Simulation summary

## clean W(110), reaction Ta(NtBu)(NMe2)3 → Ta(NtBu)(NMe2)2* + NMe2* (Ta(NtBu)(NMe2)3 = (tert-butylimido)tris(dimethylamido)tantalum) at a full inhibitor layer of (dimethylamino)trimethylsilane (bound by SiMe3(NMe2) → SiC5H14N* + ½ H2; 2.0 per nm²), less one molecule per cell,, cell footprint 1.48 nm²
r²SCAN+rVV10 results
remark: not checked against measurements
transition-state energy (relative to the separated reactants): -1.60 eV
activation barrier (from the adsorbed state): 0.59 eV
shift of the transition-state energy by the inhibitor (inhibited less uninhibited surface, each at its best site): 2.72 eV
reaction energy (from the separated reactants to the adsorbed products): -2.23 eV